O-vacancy defect near the Hf0.5Zr0.5O2(100) (orthorhombic)/Al2O3 (amorphous) interface, 0.1 Å into the orthorhombic Hf0.5Zr0.5O2 from interface 2, total charge +1, reaction: H in the O vacancy → the vacancy + H on a nearby anion
functional: r²SCAN + harmonic transition-state theory
remark: one path at one site in one model; the reactants have a lower arrangement; only H's modes are counted, with one too many at the saddle; no tunnelling; not checked against measurements
ratio of forward rate constants for H and D, k_f(H)/k_f(D), at 125 °C: 1.0
ratio of forward rate constants for H and D, k_f(H)/k_f(D), at 400 °C: 1.0

vacant O site near the boundary between non-crystalline La2O3 and non-crystalline HfO2, 0.5 Å into the amorphous HfO2 from interface 1, total charge +1, reaction: H in the O vacancy → the vacancy + H on a nearby anion
functional: r²SCAN + harmonic transition-state theory
remark: one path at one site in one model; only H's modes are counted, with one too many at the saddle; no tunnelling; not checked against measurements
ratio of forward rate constants for H and D, k_f(H)/k_f(D), at 125 °C: 0.5
ratio of forward rate constants for H and D, k_f(H)/k_f(D), at 400 °C: 0.7

an O vacancy near the interface of amorphous Al2O3 on amorphous SiO2, 5.2 Å into the amorphous Al2O3 from interface 1, total charge +2, reaction: H in the O vacancy + H on a nearby anion → the vacancy + H2
functional: r²SCAN + harmonic transition-state theory
remark: one path at one site in one model; an end point may not be fully relaxed; may include a change elsewhere in the stack; only H's modes are counted, with one too many at the saddle; no tunnelling; not checked against measurements
ratio of forward rate constants for H and D, k_f(H)/k_f(D), at 125 °C: 1.2
ratio of forward rate constants for H and D, k_f(H)/k_f(D), at 400 °C: 1.1
H/D KIE for the reverse step at 125 °C: 1.1
H/D KIE for the reverse step at 400 °C: 1.2

SiO2 on Si0.5Ge0.5(001) strained to the silicon lattice, Si dangling bond (backed by two Si and one Ge, a centre of the Pb family) near the interface, 0.9 Å into the Si0.5Ge0.5 from interface 1, total charge 0, reaction: Si-H → bare Si + H in a nearby bond
functional: r²SCAN + harmonic transition-state theory
remark: one path at one site in one model; more than one step, with one saddle converged; only H's modes are counted; no tunnelling; the same calculation in HSE06 missed its lab check
ratio of forward rate constants for H and D, k_f(H)/k_f(D), at 125 °C: 1.9
ratio of forward rate constants for H and D, k_f(H)/k_f(D), at 400 °C: 1.6

an O vacancy near the interface of amorphous HfO2 on monolayer WSe2, 1.5 Å into the amorphous HfO2 from interface 2, total charge +1, reaction: H in the O vacancy → the vacancy + H on a nearby anion
functional: r²SCAN+rVV10 + harmonic transition-state theory
remark: one path at one site in one model; may include a change elsewhere in the stack; only H's modes are counted; no tunnelling; not checked against measurements
ratio of forward rate constants for H and D, k_f(H)/k_f(D), at 125 °C: 1.8
ratio of forward rate constants for H and D, k_f(H)/k_f(D), at 400 °C: 1.6
H/D KIE for the reverse step at 125 °C: 5.1
H/D KIE for the reverse step at 400 °C: 2.8

near-interface N dangling bond with two N-Si back bonds in a nitrided-SiO2/Si(110) stack, 0.3 Å into the amorphous SiO2 from interface 2, total charge 0, reaction: N-H + H′2 → N-H′ + HH′
functional: r²SCAN + harmonic transition-state theory
remark: one path at one site in one model; only H's modes are counted; no tunnelling; the same calculation in HSE06 missed its lab check
ratio of forward rate constants for H and D, k_f(H)/k_f(D), at 125 °C: 3.0
ratio of forward rate constants for H and D, k_f(H)/k_f(D), at 400 °C: 2.3
H/D KIE for the reverse step at 125 °C: 3.0
H/D KIE for the reverse step at 400 °C: 2.3

silicon dangling bond back-bonded to three carbon atoms near the interface of Al2O3 with the (0001) face of 4H-SiC, 0.9 Å into the 4H-SiC from interface 1, the Si face, (0001), of 4H-SiC against Al2O3, total charge 0, reaction: Si-H → bare Si + H on a nearby anion
functional: r²SCAN + harmonic transition-state theory
remark: one path at one site in one model; only H's modes are counted; no tunnelling; the same calculation in HSE06 missed its lab check
ratio of forward rate constants for H and D, k_f(H)/k_f(D), at 125 °C: 2.3
ratio of forward rate constants for H and D, k_f(H)/k_f(D), at 400 °C: 1.8

an N vacancy near the interface of Si3N4 on the polar faces of Al0.25Ga0.75N, 3.4 Å into the amorphous Si3N4 from interface 1, the metal face, (0001), of Al0.25Ga0.75N against Si3N4, total charge +1, reaction: the N vacancy + H2 → 2 H on its cations
functional: r²SCAN + harmonic transition-state theory
remark: one path at one site in one model; only H's modes are counted; no tunnelling; not checked against measurements
ratio of forward rate constants for H and D, k_f(H)/k_f(D), at 125 °C: 1.8
ratio of forward rate constants for H and D, k_f(H)/k_f(D), at 400 °C: 1.9
H/D KIE for the reverse step at 125 °C: 1.8
H/D KIE for the reverse step at 400 °C: 1.5